[CCSD(T)//ωB97X-D3(BJ)] gas-phase dissociation PhCOOH → C7H5O2 (SMILES [O]C(=O)c1ccccc1) + H, parent molecule: benzoic acid (remark: not checked against measurements): BDE at 0 K = 4.67 eV
[PBEsol] Fe (Im-3m, #229), (110) face, Fe atom 1.96 Å beneath the top atom of a relaxed 1×1 slab, 15.8 Å thick, cleaved across a 1.97 Å interlayer gap: outward relaxation relative to the bulk-terminated position = -0.01 Å, in-plane displacement from the bulk position = 0.00 Å, q_Bader = 0.01 e, minimum Fe-Fe distance = 2.412 Å, local magnetic moment = 2.17 μ_B
[r2SCAN+rVV10//rev-vdW-DF2] SiHI3(a) → SiI3(a) + H(a) on the Si-terminated (10-12) face of TaSi2 (remark: not checked against measurements): ΔE of reaction with adsorbates at infinite separation = -1.25 eV
[r2SCAN ΔSCF] amorphous InGaZnO4, O atom (neighbours In at 2.12 Å (which has 4 O), Ga at 2.12 Å (6 O), In at 2.13 Å (6 O), In at 2.42 Å (6 O); 2.21 Å from the defect) at an O vacancy (charge +2; the missing O was bonded to 3 In and 1 Ga; nearest metals In at 2.1 Å, Ga at 2.3 Å, In at 2.5 Å, In at 3.0 Å and Ga at 3.3 Å) (remark: not checked against measurements; a learned potential made the glass; includes a lasting rearrangement of the glass; without the cell's charged background, about 0.2 eV higher per unit of positive charge): E_B(O 1s) − ⟨E_B(O 1s, defect-free film)⟩ = 0.05 eV
[r2SCAN molecular dynamics] Si(111), with one Cl on each top Si atom, then modified (Cl replaced by F: 5.2 per nm²), recoil ejection of F from the surface, kick along the outward normal to the F atom, which has 1 F-Si bond to the surface and lies 0.45 Å below the highest atom, 1.15 nm² cell at 0 K, one trajectory after a recoil of 6.719 eV: E_⊥(F) at t = 6.86 fs = 4.95 eV, E_⊥(F) at t = 15.32 fs = 2.98 eV, E_⊥(F) at t = 24.36 fs = 1.79 eV, E_⊥(F) at t = 38.51 fs = 1.06 eV, E_⊥(F) at t = 56.6 fs = 0.70 eV
[r2SCAN + Kubo-Greenwood on PBEsol geometries] amorphous Co65Al35 (a-Co65Al35), melt-quenched, begun with parallel moments, atoms at rest (remark: the same calculation in PBEsol missed its lab check on glasses; one sample is partly crystalline; this functional tends to overestimate metals' moments; a learned potential made the glass): residual resistivity of one spin channel alone (spin parallel to the starting moments) = 120 μΩ cm, residual resistivity of one spin channel alone (spin antiparallel to the starting moments) = 480 μΩ cm
[LC-ωPBE-D3(BJ)/SMD//B3LYP-D4] aqueous Si–N hydrolysis of the Si(NH2)F2-N(SiH3)2 cluster model of SiN_x with water as the attacking species, neat H₂O, associative path, 3 added explicit H₂O (remark: this method missed its lab check): Gibbs energy change ΔG for forming the prereaction complex from the separated reactants at 25 °C = 21.0 kJ mol⁻¹, ΔG‡(TS1) vs. separated reactants (Si–O formation, 25 °C) = 35.9 kJ mol⁻¹, relative free energy ΔG of the adduct IM1 at 25 °C (separated reactants taken as zero) = 22.1 kJ mol⁻¹, G(TS2, 3 H transfers) − G(separated reactants) at 25 °C = 25.7 kJ mol⁻¹, Gibbs free energy of the second intermediate (adduct) relative to the separated reactants at 25 °C = -22.6 kJ mol⁻¹, Gibbs free energy of TS3 (Si-O bond formation) relative to the separated reactants at 25 °C = -5.6 kJ mol⁻¹
[BEEF-vdW on rescaled rev-vdW-DF2 geometries] gallium substituting for a single nickel atom 0.7 Å beneath the nickel-terminated (100) surface of delta-Ni2Si, lattice parameters b < a < c, Ga moves off the lattice site on relaxation (remark: the same calculation in rev-vdW-DF2 missed its lab check on pure metals; the clean slab may be magnetic): energy to replace one nickel atom with gallium, referred to gaseous GaH3 less 3/2 H2 and to ferromagnetic solid nickel = -1.39 eV
[transition-state theory on optB88-vdW//r2SCAN+rVV10] amorphous SiO2 with 4.1 OH per nm², reaction Ru(chd)(CO)3 → Ru(chd)(CO)2* + CO (Ru(chd)(CO)3 = tricarbonyl(1,3-cyclohexadiene)ruthenium), 1.45 nm² cell, gas at 10 Pa (remark: r2SCAN+rVV10 missed its lab check on sticking probabilities; a lower path may exist; one patch of a glass that a learned potential made; the slab has a lower form; with estimated vibrations): log₁₀ of the net reaction rate per surface site (s⁻¹) at 150 °C, side reactions ignored = -8.1, log₁₀ of the net reaction rate per surface site (s⁻¹) at 250 °C, side reactions ignored = -6.6, log₁₀ of the net reaction rate per surface site (s⁻¹) at 350 °C, side reactions ignored = -5.6, log₁₀ of the net reaction rate per surface site (s⁻¹) at 450 °C, side reactions ignored = -4.8
[r2SCAN on r2SCAN+rVV10 geometries] bare CoSi2(111), ending in a Si-Co-Si trilayer, reacted ZnEt2 (split into C2H5Zn (on Co and Si) and C2H5 (on Si)), coverage 0.91 per nm² (remark: other products may be lower): work function after adsorption = 4.96 eV
[scalar-relativistic r2SCAN] isolated neutral Mn–Ge atom pair, unrestricted formalism, lowest electronic state obtained: ⟨S**2⟩ at r = 0.25 Å = 0.75, ⟨S**2⟩ at r = 0.3 Å = 0.75, ⟨S**2⟩ at r = 0.35 Å = 0.75, ⟨S**2⟩ at r = 0.4 Å = 0.76, ⟨S**2⟩ at r = 0.45 Å = 0.76, ⟨S**2⟩ at r = 0.5 Å = 0.76
[r2SCAN-D4//ωB97X-D3(BJ)] gas-phase dissociation Ti(OMe) → Ti + OCH3 (remark: not checked against measurements; a ground state's spin is unsure): BDE at 0 K = 4.53 eV
[HSE06 on r2SCAN geometries] a-Ga2O3, Ga atom (bonded to 5 O; 3.89 Å from the defect) at an O vacancy holding one H (charge +1; as H on metal; the missing O was bonded to 3 Ga; nearest metals Ga at 1.8 Å, Ga at 1.8 Å, Ga at 2.6 Å, Ga at 3.1 Å and Ga at 3.4 Å) (remark: such values missed their lab check; a learned potential made the glass): ⁷¹Ga quadrupole coupling constant (C_Q) = 11.0 MHz
[LDA on r2SCAN+rVV10 geometries] La_Hf at the 180° domain wall on (110) in polar orthorhombic Hf0.5Zr0.5O2 (space group Pca2_1), with the tetragonal pattern reversed and the polar layers in register, cations ordered in planes that alternate along c, charge -1, defect at (0.5, 0.5, 0) of the non-polar parent's cell, one defect per 74 Å² of wall, wall moving with oxygen crossing the cation plane (remark: not checked against measurements; depends on the cell's width; uncorrected for its images' field, which can attract the wall): domain-wall step barrier through the defect, easier direction = 0.141 eV, barrier to the wall stepping through the defect in the less favorable direction = 0.634 eV, E_a for domain-wall motion past the defect (overall, easy direction) = 0.617 eV, overall activation energy for the domain wall to cross the defect, harder direction = 0.702 eV
[rev-vdW-DF2] the reaction Ru(CH2CHCHCH2)(PhEt)* + O* → Ru(CH2CHCHCH)(PhEt)* + OH* on Ru(10-15), PhEt: ethylbenzene (remark: this method missed its lab check; a lower path, on which other bonds change too, may exist; a much lower path may exist; further bonds break past the saddle): ΔE‡ from the separately adsorbed reactants = 2.11 eV
[PBEsol + Landauer transport] L12 Al3Sc(111) / 3 atomic planes of Ta-terminated rock-salt TaN(111) / L12 Al3Sc(111) junction, bottom-to-top order, 4:13:4 commensurate interface supercell (surface cells per layer), max. strain 2.1%, layer-to-layer twist of close-packed rows 14°, then 14°, top and bottom electrodes aligned (remark: the same calculation in r2SCAN missed its lab check on sharp joins of pure metals; an idealized interface): ASR (area-specific resistance) = 2.36 fΩ m², average reflection probability R = 55.9 %, Landauer–Büttiker conductance per unit area = 0.2368 ×10¹⁵ S/m²
[r2SCAN+rVV10] bare Co(0001), reaction MoO2Cl2 → MoOCl2* + O* at a full inhibitor layer of butanethiol (bound by BuSH → C4H9S* + ½ H2; 6.1 per nm²), 1.47 nm² cell (remark: not checked against measurements; the inhibitors move aside, over an unknown barrier): energy change of reaction from isolated reactants to adsorbed products = -0.02 eV
[harmonic transition-state theory on optB88-vdW//rev-vdW-DF2] the reaction CoH* + H* → Co* + H2* on Al/Co-terminated CoAl(110) (remark: the same calculation in rev-vdW-DF2 missed its lab check on barriers; the program warned about an electronic state; probably too high; only an estimate, as no saddle converged): log10 k_fwd (s⁻¹ per site, unit coverages) at 200 °C = 5.5, log10 k_fwd (s⁻¹ per site, unit coverages) at 300 °C = 7.5, log10 k_fwd (s⁻¹ per site, unit coverages) at 400 °C = 8.8, 300 °C reverse rate constant per site at unit coverages, log10(k/s⁻¹) = 12.7
[a mean-field microkinetic model on rev-vdW-DF2 (worse than guessing on published processes)] thermal ALD of NiSi2 on Si-terminated NiSi2(111) from Ni(PF3)4, then SiH4, doses: 10 Pa for 2 s then 100 Pa for 10 s, with 5 s purges (remark: this model missed its lab check; no growth of NiSi2; that may be false, as this functional puts deposition too far uphill): net number of Ni atoms deposited per unit area per cycle at 400 °C = 0.00 atoms/nm², net number of Si atoms deposited per unit area per cycle at 400 °C = 0.00 atoms/nm²
[LAK on r2SCAN geometries] amorphous oxide of In and Ga in the atomic ratio 1:1, O atom (bonded to 1 In and 2 Ga at 1.84 to 2.23 Å), non-defective cell, melt-quench realization 3 (remark: such values missed their lab check; a learned potential made the glass): C_Q(¹⁷O) = 4.99 MHz
[harmonic transition-state theory on optB88-vdW//rev-vdW-DF2] reaction Ti(N(CH3)2)3(Cp)* + H* → Ti(N(CH3)2)3* + CpH* on N/Ti-terminated TiN(100) (remark: the same calculation in rev-vdW-DF2 missed its lab check on barriers; the path may rise further; a lower path, on which other bonds change too, may exist; only an estimate, as no saddle converged): log10 k_fwd (s⁻¹ per site, unit coverages) at 200 °C = -6.6, log10 k_fwd (s⁻¹ per site, unit coverages) at 300 °C = -3.0, log10 k_fwd (s⁻¹ per site, unit coverages) at 400 °C = -0.5, 300 °C reverse rate constant per site at unit coverages, log10(k/s⁻¹) = -11.8
[B3LYP-D4/C-PCM] the third transition state in the aqueous cleavage of the Si-O bond of Si(OSi(OH)3)(OH)2-OSi(OH)3 (a cluster model of SiO2) by HF with H3O⁺, 3 further explicit waters, etchant at 1 mol/L, its parts already together, associative path; at this point: H transfer: Si-O bond distance (bond to the leaving group) = 1.874 Å, imaginary-mode frequency ν_i (magnitude) = 534 cm^-1
[ωB97X-D3(BJ)] product complex for the gas-phase abstraction reaction TaI5 + H → TaI4 + HI, multiplicity: doublet: entropy relative to the separated reactants at 298 K and 1 bar = -77.6 J/(mol K), Hirshfeld partial charge summed over the first reactant's atoms = -0.08 e, sum of atomic spin populations over the first reactant = 1.00
[transition-state theory on rev-vdW-DF2//r2SCAN+rVV10] hydroxylated ZrO2(-111) in the monoclinic phase, with 4.5 bridging OH/nm², H2O adsorbed on a full inhibitor layer of acetic acid (bound by AcOH + OH* → C2H3O2* + H2O; 4.5 per nm²), supercell area 1.33 nm², p_gas = 10 Pa (remark: r2SCAN+rVV10 missed its lab check on layers' densities and losses): log10 of the equilibrium site occupancy (fraction of sites) by the intact molecule at 250 °C, neglecting reactions = -2.3